Calculated properties

| Formula | Case | Method | ν_min(H) (lowest of 3 modes, fixed host) [1/cm] | Middle of three vibrational eigenfrequencies with only the H atom free to move [1/cm] | Vibrational wavenumber of H in the frozen host (highest of its three modes) [1/cm] |
|---|---|---|---|---|---|
| subsurface H_i below the stepped Ir(211) surface | H coverage of 1.4 atoms/nm², most favorable site at most 2.15 Å beneath the surface | rev-vdW-DF2 | 658 | 1155 | 1210 |
| interstitial H atom beneath the CoSi₂(111) surface with Si termination | most favorable subsurface site in the top 2.58 Å for the most weakly adsorbed atom at a coverage of 10.1 H atoms per nm² (5 per supercell), the rest left on the surface | rev-vdW-DF2 | 566 | 634 | 2037 |
| interstitial H in the Rh(111) subsurface | most favorable subsurface site in the top 2.15 Å for the most weakly adsorbed atom at a coverage of 10.6 H atoms per nm² (6 per supercell), the rest left on the surface | rev-vdW-DF2 | 672 | 765 | 801 |
| subsurface interstitial H under the Si-terminated MnP-type RhSi(011) surface | axes b < a < c, 1.3 H atoms/nm², most stable site up to 2.15 Å deep | rev-vdW-DF2 | 746 | 831 | 900 |